{"compound": "GeSn2N4", "space_group": "P21/m", "system": "uniaxial strain ∥ [001]: +1%", "method": "AM05", "remark": "doubtful: the gap is so narrow that the bands may be inverted", "directionally averaged hole effective mass (harmonic mean) [m₀]": 3.768}
{"compound": "lanthanum yttrium oxide (LaYO3)", "space_group": "P3m1", "system": "uniaxial strain ∥ [0001]: +1%", "method": "MACE-MPA-0 (machine-learned potential)", "elastic strain energy [meV atom⁻¹]": 0.463, "uniaxial stress (+ tensile, − compressive) [GPa]": 0.983}
{"compound": "SiGe7", "space_group": "Cm", "system": "at 1 GPa", "method": "PET-OMAD-S (machine-learned potential)", "average volume per atom [Å³/atom]": 22.0}
{"compound": "KLaSTe", "space_group": "R3m", "method": "DFT (PBE)", "B0 [GPa]": 30}